Computed values

* α-Al2O3 (R-3c), F on O's site next to Mg on Al's site, in its lowest form at each charge: HSE (remark: the supercell may bias an open shell's anisotropy; not checked against measurements) defect level E(+1/0) − E_v, hydrostatic strain with ΔV/V₀ = -1.5% 0.274 eV, defect level E(+1/0) − E_v, hydrostatic strain with ΔV/V₀ = +1.5% 0.327 eV, CTL (+1/0) referenced to the valence band edge, -2% in-plane biaxial strain on (001) 0.173 eV, CTL (+1/0) referenced to the valence band edge, +2% in-plane biaxial strain on (001) 0.238 eV, ε(+1/0) − E_VBM for the lowest-energy orientation under [100] uniaxial stress at -1% strain 0.281 eV, ε(+1/0) − E_VBM for the lowest-energy orientation under [100] uniaxial stress at +1% strain 0.282 eV
* 4H-SiC (P63mc), C on Si's site next to N on C's site, 4H polytype, charge +1, on the Si site with 4 C at 1.88 to 1.89 Å and the C site with 4 Si at 1.88 to 1.90 Å, atom: Si with 1 N at 1.78 Å and 3 C at 1.87 to 1.89 Å, 1.8 Å from the defect: r²SCAN ground-state Bader charge of Si 2.82 e, Si Bader charge variation ΔQ with respect to the perfect lattice 0.08 e
* the gas-phase reaction Ti(NMe2)2 → Ti(NMe2) + NMe2: ωB97M-V//PBE0-D3(BJ) (remark: not checked against measurements; unsure, as CCSD(T) disagrees) BDE_298 336.0 kJ/mol, ΔG (298 K, 1 bar) 284 kJ/mol, ΔG (500 K, 1 bar) 246 kJ/mol, ΔG (700 K, 1 bar) 209 kJ/mol
* dissociation of adsorbed Ta(CH₃)₂Cl₂ into Ta(CH₃)₂Cl* and Cl* on Si-terminated TaSi₂(101̄2): r²SCAN+rVV10//rev-vdW-DF2 (remark: this method puts whole depositions too far uphill; the surface itself rearranges) surface reaction energy ΔE, each adsorbate in its own cell -0.76 eV
* amorphous InGaZnO4 of low density (4.75 g/cm³), O atom (bonded to 2 In and 1 Zn at 1.94 to 2.07 Å), defect-free, quenched sample 5: r²SCAN with semicore states (remark: such values missed their lab check; a learned potential made the glass; the sign means little, as η is near 1) oxygen-17 quadrupolar coupling C_Q 5.58 MHz
* reaction Ti(N(CH3)2)3(Cp)* → Ti(N(CH3)2)3* + (Cp)* on Al-terminated Al3Ti(110): RPBE//rev-vdW-DF2 (remark: the barrier may be too low, as DFT didn't follow the whole path; DFT didn't follow the whole path; the reactant is unbound in this method, so this means little) forward barrier E_a,fwd, referenced to the adsorbed reactant 1.23 eV
* clean Si(001)-2×1, calculated in a cell of four dimers, reaction SiHCl3(g) → SiHCl2* + Cl* (dissociative adsorption; the two halves go to the two atoms of one dimer) at whichever two nearby dimer atoms give the lowest path (bare Si and bare Si), 1.18 nm² cell: HSE06-D3(BJ)//r²SCAN+rVV10 (remark: r2SCAN+rVV10 missed its lab check on barriers) forward reaction barrier from the adsorbed state 0.10 eV, apparent barrier referenced to separated reactants -0.44 eV, E_a,rev 2.22 eV, overall activation energy, largest rise from any state to a later one 0.10 eV
* reaction SF₃Cl(g) + e⁻ → SF₂Cl(g) + F⁻(g): r²SCAN-D4//ωB97X-D3(BJ) (remark: not checked against measurements) thermodynamic energy threshold E_thr at 0 K 0.37 eV
* clean NiAl(110) slab, I atom (in I3Ti; bonded to Ti, and to Ni of the surface) of reacted TiI4 (split into I3Ti (on Ni) and I (on Al and Ni)), coverage 1.08 per nm²: r²SCAN ΔSCF on r²SCAN+rVV10 geometries (remark: not checked against measurements; other products may be lower) core-level I 3d5/2 binding-energy shift (relative to I bonded to Ti in gaseous titanium tetraiodide, after adding the adsorbate-free surface's work function) -1.56 eV, initial-state part of the I 3d5/2 shift (relative to I bonded to Ti in gaseous titanium tetraiodide, after adding the adsorbate-free surface's work function) 0.64 eV, final-state (screening) part of the I 3d5/2 shift (relative to I bonded to Ti in gaseous titanium tetraiodide, after adding the adsorbate-free surface's work function) -2.20 eV
* α-cristobalite SiO₂(101) with 4.9 single Si-OH groups per nm², reaction O-Mg(C5H5)* + H2O → O-Mg(OH)* + CpH (co-reactant's ligand exchange; following O-H* + MgCp2 → O-Mg(C5H5)* + CpH; the grafted Mg is bonded to one O and one OH of the surface), 1.63 nm² cell: transition-state theory on RPBE//r²SCAN+rVV10 (remark: r2SCAN+rVV10 missed its lab check on barriers; the products lie above the transition state) log10 of the reaction rate per free site in s⁻¹ from the gas at 1 Torr and 200 °C 2.6, log10 of the reaction rate per free site in s⁻¹ from the gas at 1 Torr and 300 °C 2.5, log10 of the reaction rate per free site in s⁻¹ from the gas at 1 Torr and 400 °C 2.5, log₁₀ of the first-order rate constant for reaction from the adsorbed state, in s⁻¹, at 100 °C 8.5, log₁₀ of the first-order rate constant for reaction from the adsorbed state, in s⁻¹, at 200 °C 9.4, log₁₀ of the first-order rate constant for reaction from the adsorbed state, in s⁻¹, at 300 °C 10.0
* H-covered Si(001)-2×1 with unrebonded SB steps, reaction H* + H* → H2(g) (recombinative desorption) at two neighbouring atoms of a step's edge (Ge-H and Ge-H), 4.73 nm² cell: RPBE//r²SCAN+rVV10 (remark: not checked against measurements; a state with two lone dangling bonds may have a lower, spin-polarized form; its electronic state is in doubt) ΔE_rxn (separated products) 1.41 eV
* clean Al(111) surface, O atom (bonded to 2 H, and to Al of the surface) of intact adsorbed H2O, coverage 0.91 per nm²: RPBE ΔSCF on r²SCAN+rVV10 geometries (remark: its lab check passed, but had no case like this) BE(O 1s) relative to the Fermi edge with single-line experimental calibration 534.11 eV
* substrate-free HfO₂ film 5 cation layers thick, cut parallel to the (101) plane of the tetragonal P42/nmc crystal, indexed on a 3.6 × 3.6 × 5.2 Å cell, with 1 HF taken up on each face per 45 Å² cell: r²SCAN+rVV10 (remark: not checked against measurements; sensitive to the arrangement of H; the k-mesh can miss a band edge) electron affinity E_vac − E_C (bulk E_C, avg. of both faces) 2.69 eV
* Hf in place of one Co atom 0.1 Å below the Co/Si-terminated CoSi(100) surface: RPBE on rescaled rev-vdW-DF2 geometries (remark: the same calculation in rev-vdW-DF2 missed its lab check on pure metals) energy of segregation from the corresponding site 4.3 Å deep to this site (negative if favorable) -1.84 eV
* InAl7N8 (Cm), Sn on In's site, an ordered alloy: HSE (remark: this charge state isn't settled) d_min(Sn–N), q = +1 2.01 Å, distance of the Sn atom from the lattice site, charge +1 0.01 Å, d_min(Sn–N), q = -1 2.11 Å, distance of the Sn atom from the lattice site, charge -1 0.08 Å
* gaseous YCl2, name: yttrium dichloride: ωB97M-V//ωB97X-D3(BJ) Y 5s contribution to the orbital occupied by the extra electron at the optimized anion geometry 70 %, Y 4d contribution to the orbital occupied by the extra electron at the optimized anion geometry 23 %, residual weight of the relaxed anion's extra-electron orbital after projecting out the occupied free-atom shells 7 %, RMS radius of the excess-electron orbital in the relaxed anion 2.4 Å